Calculated properties

We ran mBEEF on the Mg-V-Pd compound MgVPd₂ (space group #123) (remark: doubtful) and found that its mean Fermi velocity ⟨v_F⟩ is 3.654 10⁵ m/s.
When the Pt-Ga-Ag-Zn compound PtGaAgZn (space group #99) is calculated with WC (remark: doubtful), the mean Fermi velocity ⟨v_F⟩ is 8.860 10⁵ m/s.